First-principles data

Calculations on the cesium vanadium oxide CsV₃O₈ in P2₁/m (at a temperature of 300 K) with DFT-r2SCAN yield an a-axis phonon thermal conductivity κ_ph of 2.1 W m⁻¹ K⁻¹, a lattice thermal conductivity along the b axis of 1.9 W m⁻¹ K⁻¹ and a lattice thermal conductivity along the c axis of 0.89 W m⁻¹ K⁻¹. With r2SCAN+U, we obtain for the strontium uranium oxide Sr₆UO₈ in Fm3̄m (at a temperature of 300 K) a phonon thermal conductivity of 3.8 W m⁻¹ K⁻¹, a lattice thermal conductivity without isotope scattering of 3.8 W m⁻¹ K⁻¹, a κ_L at 100 nm grain size of 2.4 W m⁻¹ K⁻¹, a phononic thermal diffusivity of 1.9 mm²/s, a constant-volume heat capacity of 2.02 MJ/(m³ K) and a heat-capacity-weighted relative anharmonic linewidth (% of phonon frequency) of 3.7. Calculations on Al₂CO in R3̄m (at a temperature of 600 K) with DFT-r2SCAN yield a phonon thermal conductivity of 7.5 W m⁻¹ K⁻¹, a lattice thermal conductivity without isotope scattering of 7.5 W m⁻¹ K⁻¹, a κ_L at 100 nm grain size of 6.4 W m⁻¹ K⁻¹, a phononic thermal diffusivity of 2.0 mm²/s, a constant-volume heat capacity of 3.71 MJ/(m³ K) and a heat-capacity-weighted relative anharmonic linewidth (% of phonon frequency) of 3.3. Calculations on the barium calcium telluride BaCa₅Te₆ in C2/m (at a temperature of 300 K) with r2SCAN+rVV10 yield a phonon thermal conductivity of 4.3 W m⁻¹ K⁻¹, a lattice thermal conductivity without isotope scattering of 4.4 W m⁻¹ K⁻¹, a κ_L at 100 nm grain size of 2.5 W m⁻¹ K⁻¹, a phononic thermal diffusivity of 3.6 mm²/s, a constant-volume heat capacity of 1.19 MJ/(m³ K) and a heat-capacity-weighted relative anharmonic linewidth (% of phonon frequency) of 1.6. With DFT-r2SCAN, we obtain for CGa₄O₄ in Cmc2₁ (at a temperature of 300 K) an a-axis phonon thermal conductivity κ_ph of 24 W m⁻¹ K⁻¹, a lattice thermal conductivity along the b axis of 14 W m⁻¹ K⁻¹ and a lattice thermal conductivity along the c axis of 18 W m⁻¹ K⁻¹. Calculations on Ba₆S₂SeTe₃ in C2/m (at a temperature of 300 K) with r2SCAN+rVV10 yield an a-axis phonon thermal conductivity κ_ph of 3.4 W m⁻¹ K⁻¹, a lattice thermal conductivity along the b axis of 3.1 W m⁻¹ K⁻¹ and a lattice thermal conductivity along the c axis of 3.7 W m⁻¹ K⁻¹. Calculations on B₂CaO₆V in P1̄ (at a temperature of 300 K) with r2SCAN+U yield a phonon thermal conductivity of 8.6 W m⁻¹ K⁻¹, a lattice thermal conductivity without isotope scattering of 8.7 W m⁻¹ K⁻¹, a κ_L at 100 nm grain size of 6.5 W m⁻¹ K⁻¹, a phononic thermal diffusivity of 3.4 mm²/s, a constant-volume heat capacity of 2.55 MJ/(m³ K) and a heat-capacity-weighted relative anharmonic linewidth (% of phonon frequency) of 1.6. Calculations on brannerite-type MgO₆V₂ in C2/m (at a temperature of 600 K) with DFT-r2SCAN yield an a-axis phonon thermal conductivity κ_ph of 2.7 W m⁻¹ K⁻¹, a lattice thermal conductivity along the b axis of 4.3 W m⁻¹ K⁻¹ and a lattice thermal conductivity along the c axis of 2.7 W m⁻¹ K⁻¹.